DFT results

In-Ga-O in the amorphous phase (In:Ga at. ratio 2:1), O atom (neighbours Ga at 2.00 Å (which has 5 O), In at 2.11 Å (6 O), In at 2.16 Å (6 O), In at 2.21 Å (5 O)), undefected host, quenched structure no. 7, broadening width 1 eV, energies corrected to reproduce the experimental peak in ZnO by LAK with a full core hole on r2SCAN geometries (remark: such values missed their lab check; a learned potential made the glass) => O K-edge absorption onset at a cross section of 0.25 Mb 531.75 eV, centre of gravity of the oxygen K-edge X-ray absorption spectrum over 528–548 eV 538.86 eV, O K-edge XAS peak position (1st of 3 peaks) 533.9 eV, position of the 2nd of 3 oxygen K-edge absorption peaks 537.3 eV, position of the 3rd of 3 oxygen K-edge X-ray absorption peaks 540.1 eV
a-InGaZnO (In:Ga:Zn = 2:1:2), O atom (neighbours Zn at 2.04 Å (which has 5 O), Zn at 2.04 Å (5 O), In at 2.11 Å (5 O), In at 2.13 Å (6 O)), undefected host, quenched structure no. 5, broadening width 1 eV, energies corrected to reproduce the experimental peak in ZnO by r2SCAN with half a core hole (remark: such values missed their lab check; a learned potential made the glass) => O K-edge absorption onset at a cross section of 0.25 Mb 531.70 eV, centre of gravity of the oxygen K-edge X-ray absorption spectrum over 528–548 eV 538.63 eV, O K-edge XAS peak position (1st of 4 peaks) 533.2 eV, position of the 2nd of 4 oxygen K-edge absorption peaks 535.8 eV, position of the 3rd of 4 oxygen K-edge X-ray absorption peaks 540.2 eV, energy position of peak 4 of 4 in the O K-edge X-ray absorption near-edge structure 543.0 eV
underdense amorphous InGaZnO4 of density 4.75 g/cm³, O atom (neighbours Ga at 1.81 Å (which has 4 O), Ga at 1.85 Å (4 O), Zn at 1.96 Å (4 O)), undefected host, quenched structure no. 5, broadening width 1 eV, energies corrected to reproduce the experimental peak in ZnO by LAK with a full core hole on r2SCAN geometries (remark: such values missed their lab check; a learned potential made the glass) => O K-edge absorption onset at a cross section of 0.25 Mb 532.77 eV, centre of gravity of the oxygen K-edge X-ray absorption spectrum over 528–548 eV 538.69 eV, position of the only O K-edge absorption peak 535.3 eV
amorphous In-Ga-Zn oxide (In:Ga:Zn = 2:3:1), O atom (neighbours Ga at 1.86 Å (which has 4 O), Ga at 1.90 Å (4 O), Ga at 2.09 Å (5 O)), defect-free, quenched sample 7, 1 eV broadening, energy scale calibrated to ZnO's measured peak by LAK with a full core hole on r2SCAN geometries (remark: such values missed their lab check; a learned potential made the glass) => O K-edge absorption onset at a cross section of 0.25 Mb 532.77 eV, centre of gravity of the oxygen K-edge X-ray absorption spectrum over 528–548 eV 538.36 eV, O K-edge XAS peak position (1st of 3 peaks) 534.8 eV, position of the 2nd of 3 oxygen K-edge absorption peaks 537.4 eV, position of the 3rd of 3 oxygen K-edge X-ray absorption peaks 541.4 eV
In-Ga-O in the amorphous phase (In:Ga at. ratio 3:1), O atom (of those within 4 Å) whose 1s level changes most at an O vacancy (charge +2) by LAK with a full core hole on r2SCAN geometries (remark: such values missed their lab check; a learned potential made the glass; some sites aren't minima in HSE06; some sites include a lasting rearrangement of the glass) => photon energy at which the O K-edge absorption cross-section rises to 0.25 Mb (mean of 35 sites, 1 eV broadening, calibrated on the experimental ZnO peak) 531.60 eV, O K-edge onset (σ = 0.25 Mb, 1 eV broadening, calibrated to expt. ZnO peak, min. of 35 sites) 530.57 eV, max E_onset of the O K edge (35 sites, σ_abs = 0.25 Mb, broadening 1 eV, aligned to exp. ZnO peak) 532.54 eV, O K-edge onset std. dev. (1σ, 35 sites) 0.47 eV, average O K-edge XAS onset for the 7 atoms with 2 In and 1 Ga nearest neighbors (σ_abs = 0.25 Mb, 1 eV broadening, calibrated against the measured peak of ZnO) 531.71 eV, average O K-edge XAS onset for the 6 atoms with 2 In and 2 Ga nearest neighbors (σ_abs = 0.25 Mb, 1 eV broadening, calibrated against the measured peak of ZnO) 532.14 eV
In-Ga-O in the amorphous phase (In:Ga at. ratio 1:5), O atom (of a hydroxyl; neighbours Ga at 1.87 Å (which has 4 O), Ga at 2.06 Å (5 O); H at 0.972 Å; 0.97 Å from the defect) at interstitial H (charge +1; as a hydroxyl; nearest metals Ga at 2.4 Å, Ga at 2.5 Å, Ga at 2.6 Å, Ga at 2.8 Å and Ga at 3.1 Å), spectrum broadened by 1 eV, photon energies calibrated using the experimental ZnO peak by r2SCAN with half a core hole (remark: such values missed their lab check; a learned potential made the glass; includes a lasting rearrangement of the glass) => O K-edge absorption onset at a cross section of 0.25 Mb 534.58 eV, centre of gravity of the oxygen K-edge X-ray absorption spectrum over 528–548 eV 540.44 eV, position of the only O K-edge absorption peak 539.7 eV
amorphous In-Zn oxide (In:Zn = 1:2), O atom (neighbours Zn at 1.92 Å (which has 4 O), Zn at 1.94 Å (4 O), In at 2.09 Å (5 O), Zn at 2.10 Å (5 O)), defect-free, quenched sample 4, 1 eV broadening, energy scale calibrated to ZnO's measured peak by r2SCAN with a full core hole (remark: such values missed their lab check; a learned potential made the glass) => O K-edge absorption onset at a cross section of 0.25 Mb 532.21 eV, centre of gravity of the oxygen K-edge X-ray absorption spectrum over 528–548 eV 538.81 eV, O K-edge XAS peak position (1st of 2 peaks) 534.7 eV, position of the 2nd of 2 oxygen K-edge absorption peaks 540.8 eV
amorphous In-Ga-Zn oxide (In:Ga:Zn = 3:2:1), random O atom, defect-free by r2SCAN with a full core hole (remark: such values missed their lab check; a learned potential made the glass) => O K-edge XAS onset energy averaged over the 4 sites coordinated by 2 In, 1 Ga and 1 Zn (at a cross section of 0.25 Mb, broadened by 1 eV, aligned to the experimental ZnO peak) 532.12 eV, average O K-edge XAS onset for the 3 atoms with 2 In and 1 Zn nearest neighbors (σ_abs = 0.25 Mb, 1 eV broadening, calibrated against the measured peak of ZnO) 531.14 eV, average O K-edge XAS onset for the 7 atoms with 3 In and 1 Ga nearest neighbors (σ_abs = 0.25 Mb, 1 eV broadening, calibrated against the measured peak of ZnO) 531.93 eV, average O K-edge XAS onset for the 5 atoms with 3 In and 1 Zn nearest neighbors (σ_abs = 0.25 Mb, 1 eV broadening, calibrated against the measured peak of ZnO) 531.66 eV, O K-edge onset for O bonded to 4 In (σ = 0.25 Mb, 1 eV broadening, calibrated to expt. ZnO peak, avg. of 5 sites) 531.67 eV, average O K-edge XAS onset for the 3 atoms with 1 In and 2 Ga nearest neighbors (σ_abs = 0.25 Mb, 1 eV broadening, calibrated against the measured peak of ZnO) 531.98 eV
a-InGaZnO (In:Ga:Zn = 3:1:2), O atom (neighbours In at 2.11 Å (which has 6 O), In at 2.14 Å (6 O), In at 2.18 Å (6 O), In at 2.43 Å (7 O), Zn at 2.49 Å (5 O)), undefected host, quenched structure no. 6, broadening width 1 eV, energies corrected to reproduce the experimental peak in ZnO by LAK with a full core hole on r2SCAN geometries (remark: such values missed their lab check; a learned potential made the glass) => O K-edge absorption onset at a cross section of 0.25 Mb 531.76 eV, centre of gravity of the oxygen K-edge X-ray absorption spectrum over 528–548 eV 538.46 eV, O K-edge XAS peak position (1st of 3 peaks) 533.2 eV, position of the 2nd of 3 oxygen K-edge absorption peaks 538.9 eV, position of the 3rd of 3 oxygen K-edge X-ray absorption peaks 543.5 eV
amorphous In-Zn oxide (In:Zn = 2:1), O atom (neighbours In at 2.07 Å (which has 5 O), In at 2.13 Å (5 O), In at 2.15 Å (6 O)), defect-free, quenched sample 3, 1 eV broadening, energy scale calibrated to ZnO's measured peak by r2SCAN with a full core hole (remark: such values missed their lab check; a learned potential made the glass) => O K-edge absorption onset at a cross section of 0.25 Mb 531.25 eV, centre of gravity of the oxygen K-edge X-ray absorption spectrum over 528–548 eV 538.39 eV, O K-edge XAS peak position (1st of 3 peaks) 533.0 eV, position of the 2nd of 3 oxygen K-edge absorption peaks 538.3 eV, position of the 3rd of 3 oxygen K-edge X-ray absorption peaks 547.1 eV
a-InGaZnO (In:Ga:Zn = 4:2:3), O atom (neighbours Zn at 1.94 Å (which has 4 O), Zn at 2.06 Å (4 O), In at 2.15 Å (5 O), In at 2.21 Å (5 O)), undefected host, quenched structure no. 5, broadening width 1 eV, energies corrected to reproduce the experimental peak in ZnO by LAK with a full core hole on r2SCAN geometries (remark: such values missed their lab check; a learned potential made the glass) => O K-edge absorption onset at a cross section of 0.25 Mb 531.39 eV, centre of gravity of the oxygen K-edge X-ray absorption spectrum over 528–548 eV 538.52 eV, O K-edge XAS peak position (1st of 5 peaks) 533.7 eV, position of the 2nd of 5 oxygen K-edge absorption peaks 535.3 eV, position of the 3rd of 5 oxygen K-edge X-ray absorption peaks 537.5 eV, energy position of peak 4 of 5 in the O K-edge X-ray absorption near-edge structure 541.9 eV
amorphous In-Zn oxide (In:Zn = 1:5), O atom (neighbours Zn at 1.89 Å (which has 4 O), Zn at 1.92 Å (4 O), Zn at 1.95 Å (4 O), Zn at 2.39 Å (5 O)), defect-free, quenched sample 2, 1 eV broadening, energy scale calibrated to ZnO's measured peak by LAK with a full core hole on r2SCAN geometries (remark: such values missed their lab check; a learned potential made the glass) => O K-edge absorption onset at a cross section of 0.25 Mb 531.71 eV, centre of gravity of the oxygen K-edge X-ray absorption spectrum over 528–548 eV 538.41 eV, O K-edge XAS peak position (1st of 2 peaks) 533.9 eV, position of the 2nd of 2 oxygen K-edge absorption peaks 537.3 eV